r2SCAN+D3(BJ)+SOC run on Au₂SnTi [P4/mmm] finished: mean density of states in a window of roughly ±0.4 eV centred on EF = 0.639 states/eV per atom
HISS run on C₄Hf₂TaV [R3̄m] finished: mean density of states in a window of roughly ±0.4 eV centred on EF = 0.241 states/eV per atom
r²SCAN run on FeNb₄Ta₃ [P4/mmm], neutral tantalum vacancy defect (Vac_Ta) (14-fold site), supercell of 32 atoms finished: mean density of states in a window of roughly ±0.4 eV centred on EF = 1.117 states/eV per atom, spin polarization P close to the Fermi level = -0.40 %, maximum local spin moment = 2.321 μB
mTASK run on CaInMg [P4/nmm], substitutional tin on the magnesium site (Sn_Mg), 1-in-16 replacement finished: mean density of states in a window of roughly ±0.4 eV centred on EF = 0.387 states/eV per atom
HSE run on O₄TaTi [P2₁/c], neutral oxygen vacancy defect (Vac_O) (next to 1 Ta and 2 Ti), supercell of 36 atoms finished: mean density of states in a window of roughly ±0.4 eV centred on EF = 0.024 states/eV per atom, spin polarization P close to the Fermi level = 36.57 %, net spin magnetisation per cell = 4 μB, maximum local spin moment = 0.749 μB
optPBE-vdW run on CuNbPt [P6̄m2], neutral niobium vacancy defect (Vac_Nb), supercell of 36 atoms finished: mean density of states in a window of roughly ±0.4 eV centred on EF = 0.679 states/eV per atom
r2SCAN+D3(BJ)-ATM run on Zr8ZnN4 [P-1], neutral Zn interstitial, 26-atom cell finished: mean density of states in a window of roughly ±0.4 eV centred on EF = 0.447 states/eV per atom
mBEEF run on CaLa₆Te₈ [I4/mmm] (remark: doubtful) finished: mean density of states in a window of roughly ±0.4 eV centred on EF = 0.522 states/eV per atom
r2SCAN+SOC run on Mg3Zn8Al [R3m], Sn substituting for Al, 1 in 4 (remark: doubtful) finished: mean density of states in a window of roughly ±0.4 eV centred on EF = 0.255 states/eV per atom
HISS run on MnAl [P4/mmm], Bi substituting for Mn, 6.25% Bi finished: mean density of states in a window of roughly ±0.4 eV centred on EF = 0.327 states/eV per atom, spin polarization P close to the Fermi level = -40.51 %, net spin magnetisation per cell = 50.26 μB, maximum local spin moment = 3.803 μB
HSE run on AuCu4Sn [F-43m], In substituting for Sn, 1 in 4 finished: mean density of states in a window of roughly ±0.4 eV centred on EF = 0.317 states/eV per atom
SOGGA11 run on Al₅Co₂ [P6₃/mmc], substitutional manganese on the aluminum site (Mn_Al) (next to 6 Al and 6 Co), 1-in-20 replacement finished: mean density of states in a window of roughly ±0.4 eV centred on EF = 0.384 states/eV per atom, spin polarization P close to the Fermi level = 3.19 %, net spin magnetisation per cell = 3.45 μB, maximum local spin moment = 2.649 μB
GGA-PBEsol run on AlHf₃N [Cmcm], substitutional magnesium on the hafnium site (Mg_Hf) (15-fold site), 1-in-18 replacement finished: mean density of states in a window of roughly ±0.4 eV centred on EF = 0.515 states/eV per atom
GGA-PBEsol run on Ge₄HfNi₂Ti [P4mm] finished: mean density of states in a window of roughly ±0.4 eV centred on EF = 0.654 states/eV per atom
GGA-PBEsol run on Ba₃NbO₉Sc₂ [P3̄m1] finished: mean density of states in a window of roughly ±0.4 eV centred on EF = 0.553 states/eV per atom
LDA run on γ′-AlNi₃ [Pm3̄m], substitutional iron on the aluminum site (Fe_Al), 25% Fe substitution finished: mean density of states in a window of roughly ±0.4 eV centred on EF = 0.970 states/eV per atom, spin polarization P close to the Fermi level = -19.96 %, net spin magnetisation per cell = 6.519 μB, maximum local spin moment = 2.732 μB
GGA-PBEsol run on Hf3Mn3GaSb2 [P-62m] finished: mean density of states in a window of roughly ±0.4 eV centred on EF = 0.713 states/eV per atom, spin polarization P close to the Fermi level = -30.13 %, elastic stiffness c11 = 145.9 GPa, elastic stiffness c12 = 109.6 GPa, elastic stiffness c13 = 86.79 GPa, elastic stiffness c33 = 95.32 GPa
vdW-DF2 run on Nb₅Te₄ [I4/m], substitutional zinc on the niobium site (Zn_Nb) (12-fold site), 1-in-25 replacement finished: mean density of states in a window of roughly ±0.4 eV centred on EF = 0.496 states/eV per atom
r²SCAN run on Ir₆MoV [P6̄m2], neutral molybdenum on the iridium site (Mo_Ir) (site 2 of 2), supercell of 24 atoms finished: mean density of states in a window of roughly ±0.4 eV centred on EF = 0.552 states/eV per atom
GGA-PBEsol run on Co₄Fe₃Pt [I4/mmm], neutral iron on the platinum site (Fe_Pt), supercell of 32 atoms finished: mean density of states in a window of roughly ±0.4 eV centred on EF = 0.815 states/eV per atom, spin polarization P close to the Fermi level = -51.82 %, net spin magnetisation per cell = 63.79 μB, maximum local spin moment = 2.847 μB
GGA-PBEsol run on MnP₃Pt₇Sr₂ [F222] finished: mean density of states in a window of roughly ±0.4 eV centred on EF = 0.397 states/eV per atom, spin polarization P close to the Fermi level = 12.32 %, maximum local spin moment = 4.060 μB
WC run on YZnIn2 [P4/mmm], Sc substituting for Y, 1 in 8 finished: mean density of states in a window of roughly ±0.4 eV centred on EF = 0.388 states/eV per atom
r2SCAN+SOC run on mitrofanovite Pt₃Te₄, substitutional vanadium on the platinum site (next to 3 Pt and 3 Te), 1-in-12 replacement finished: mean density of states in a window of roughly ±0.4 eV centred on EF = 0.356 states/eV per atom
vdW-DF3-opt1 run on S₂Ta₃ [I4/mmm] finished: mean density of states in a window of roughly ±0.4 eV centred on EF = 0.514 states/eV per atom